Compound & Space group & System & Theory & Remark & Result \\
\hline
FeCo2Pt & P4/mmm, No. 123 & - & DFT-PBEsol & - & minimum optical phonon frequency ω_min at the Γ point (imaginary modes negative) 133.7 cm^-1 \\
V2Ni2GeSi & P4mm, No. 99 & - & DFT-PBEsol & - & formation enthalpy -0.45 eV per atom \\
MgCd2Zn5S8 & P3m1, No. 156 & - & PET-OMat-S+D3(BJ) (machine-learned potential) & - & C44 20.83 GPa; νH 0.337; longitudinal wave velocity of the polycrystalline aggregate 4.993 km/s; polycrystalline transverse sound velocity 2.475 km/s; Debye temperature ΘD from the average sound velocity 299.0 K \\
SrCu2Ge & R-3m, No. 166 & - & DFT-PBEsol & - & bulk modulus B0 63 GPa \\
InSbTe3 & Cmc21 & - & HSE06+D3(BJ) & - & theoretical lowest direct bandgap 1.103 eV \\
HgZn2CdSSe3 & Cm & +0.75% biaxial strain in the (001) plane & DFT-HSE06 & - & V/N 25.3 Å³/atom \\
In4Al3P6As & R3m, No. 160 & - & DFT-r2SCAN & - & hole effective mass mh* harmonically averaged over directions 0.293 m_0 \\
CaCo2O6 & P-31m, No. 162 & under uniaxial strain of +1.5% in the [11-20] direction & DFT-r2SCAN & doubtful: the cells may differ in a second way, such as a distortion that only some of them made, so their differences needn't come from the stated change; without LO-TO splitting & highest Γ-point phonon frequency 686 cm^-1 \\
Ag2Zn2In2TeSe5 & P1, No. 1 & - & DFT (LDA) & doubtful: it includes the strain energy of another functional's geometry & formation enthalpy -0.39 eV per atom \\
CsNa2BiF6 & R3, No. 146 & - & DFT-PBEsol & without LO-TO splitting & highest Γ-point phonon frequency 411 cm^-1 \\
BaSrAuO2I & C2/m, No. 12 & - & TASK & - & hole effective mass mh* harmonically averaged over directions 4.892 m_0 \\
K2Li2TiSe4 & C222, No. 21 & - & DFT-r2SCAN & - & theoretical bandgap energy 2.06 eV \\
Al3BN2P2 & P-4m2 & at 4 GPa & DFT-r2SCAN & - & a-axis lattice constant 3.295 Å; c-axis lattice parameter 9.241 Å; ρ_calc 3.008 g/cm³; average nearest-neighbor distance ⟨dNN⟩ 1.940 Å; shortest N nearest-neighbour distance 1.913 Å; maximum distance from N to its first-shell neighbors 1.929 Å \\
Rb2Fe3IrAs4 & C222, No. 21 & - & DFT-r2SCAN & doubtful & formation enthalpy -0.37 eV per atom \\
TiCuAl4 & Cmmm, No. 65 & - & SevenNet-l3i5 (machine-learned potential) & - & formation enthalpy -0.11 eV per atom \\
CsNaTeBr4Cl2 & C2, No. 5 & - & DFT-PBEsol & - & average high-frequency dielectric constant 3.177; isotropically averaged refractive index n(λ → ∞) 1.782 \\
body-centered cubic vanadium & - & uniaxial ε_[111] = +1.5%, ε⊥ = 0 & r2SCAN+rVV10 & - & in-plane ρ0 × λ (⊥ c) 3.586 10⁻¹⁶ Ω m²; ρ × λ parallel to the c axis 3.489 10⁻¹⁶ Ω m²; energy difference ΔE with respect to the unstrained lattice 1.995 meV per atom; longitudinal stress in uniaxial tension (+) or compression (−) 3.286 GPa \\
ordered In0.75Ga0.25Se & R3m, No. 160 & - & r2SCAN+D3(BJ) & - & V/N 28.3 Å³/atom \\
Sr2CaLaIr & P4/mmm & - & DFT-r2SCAN & - & a-axis lattice constant 6.068 Å; c-axis lattice parameter 5.502 Å; ρ_calc 4.478 g/cm³; average nearest-neighbor distance ⟨dNN⟩ 3.133 Å \\
aluminum monoxycarbide & I-42d, No. 122 & under uniaxial strain of +1% in the [100] direction & PET-OMAD-S (machine-learned potential) & - & V/N 11.2 Å³/atom \\
In2STeSe & Cc, No. 9 & - & DFT-r2SCAN & - & mean nearest-neighbour (NN) distance of tellurium for a coordination number of 3 2.826 Å; mean nearest-neighbour (NN) distance of selenium for a coordination number of 3 2.654 Å \\
MgZn3O2S2 & C2, No. 5 & - & HISS & - & bulk modulus B0 106 GPa \\
In5Ga2As3Sb4 & R3m, No. 160 & - & DFT-r2SCAN & - & V/N 30.6 Å³/atom \\
KBSiS4 & I-4, No. 82 & - & DFT-r2SCAN & - & theoretical bandgap energy 3.90 eV \\